First-principles data

compound & symmetry & system & theory & remark & result \\
\hline
TiIrO$_4$ & I-4m2, No. 119 & uniaxially strained by +2% along [110] & CHGNet 0.3.0 (machine-learned potential) & - & elastic strain energy 1.165 meV atom⁻¹; uniaxial normal stress (compression negative) 1.496 GPa \\
ordered AlSb$_{0.5}$As$_{0.5}$ & R3m, No. 160 & (0001) in-plane biaxial strain of -2.4%, no out-of-plane cell relaxation & DFT-PBE & - & elastic strain energy 14.19 meV atom⁻¹; mean in-plane normal stress in the tension-positive convention -3.684 GPa \\
SrLaGaO4 & I4mm & +2% uniaxial strain along [110], other dimensions held & WC & - & elastic strain energy 3.931 meV atom⁻¹; uniaxial normal stress (compression negative) 4.596 GPa \\
Ni3TeO6 & R3 & -1% biaxial strain in the (0001) plane & MACE-MPA-0 (machine-learned potential) & - & elastic strain energy 2.343 meV atom⁻¹; mean in-plane normal stress in the tension-positive convention -3.525 GPa \\
ordered Ge$_{0.5}$Si$_{0.5}$O$_2$ & Cmmm, No. 65 & (001) in-plane biaxial strain of +1.5%, no out-of-plane cell relaxation & DFT-PBE & - & elastic strain energy 5.473 meV atom⁻¹; mean in-plane normal stress in the tension-positive convention 6.601 GPa \\
α-LiAlO2 & R-3m & +2% biaxial strain in the (0001) plane & rigid-ion Morse (force field) & - & elastic strain energy 9.856 meV atom⁻¹; mean in-plane normal stress in the tension-positive convention 9.610 GPa \\
O3-type NaCrO$_2$ & - & uniaxially strained by -2% along [1-100] & MACE-MPA-0+D3(BJ) (machine-learned potential) & not the ground state & elastic strain energy 3.180 meV atom⁻¹; uniaxial normal stress (compression negative) -4.800 GPa \\
ordered Si$_{0.5}$Ge$_{0.5}$ & R-3m, No. 166 & (11-20) in-plane biaxial strain of -0.5% & DFT (LDA) & - & elastic strain energy 0.640 meV atom⁻¹; mean in-plane normal stress in the tension-positive convention -1.000 GPa \\
Fe & Im-3m, No. 229 & (001) in-plane biaxial strain of -1.6% & MACE-MPA-0 (machine-learned potential) & - & elastic strain energy 5.259 meV atom⁻¹; mean in-plane normal stress in the tension-positive convention -4.370 GPa \\
Ti$_2$NbN$_3$ & Immm, No. 71 & (100) in-plane biaxial strain of +2% & PET-MAD-S 1.6 (machine-learned potential) & - & elastic strain energy 11.86 meV atom⁻¹; mean in-plane normal stress in the tension-positive convention 9.186 GPa \\
hcp Re & P6$_3$/mmc, No. 194 & uniaxially strained by -1.6% along [1-100] & PET-OMat-S (machine-learned potential) & - & elastic strain energy 4.566 meV atom⁻¹; uniaxial normal stress (compression negative) -6.248 GPa \\
In$_2$GaAsSb$_2$ & Imm2, No. 44 & uniaxially strained by +1.5% along [010] & PET-OMAD-S+D3(BJ) (machine-learned potential) & - & elastic strain energy 1.279 meV atom⁻¹; uniaxial normal stress (compression negative) 0.919 GPa \\
W2MoC2Si & Amm2 & +4.5% shear strain between [001] and [010] & PET-MAD-S 1.6 (machine-learned potential) & - & elastic strain energy 2.782 meV atom⁻¹; stress in shear 1.854 GPa \\
KSc2AgO4 & C2/m & -3% uniaxial strain along [100] & DFT-PBEsol & - & elastic strain energy 0.044 meV atom⁻¹; uniaxial normal stress (compression negative) 0.672 GPa \\
TaMo2N3 & P-3m1 & -1.5% biaxial strain in the (10-10) plane & PET-OMat-S (machine-learned potential) & - & elastic strain energy 9.604 meV atom⁻¹; mean in-plane normal stress in the tension-positive convention -9.975 GPa \\
NbVO$_5$ & Cm, No. 8 & (001) in-plane biaxial strain of -1.5% & PET-OMAD-S (machine-learned potential) & - & elastic strain energy 6.004 meV atom⁻¹; mean in-plane normal stress in the tension-positive convention -4.733 GPa \\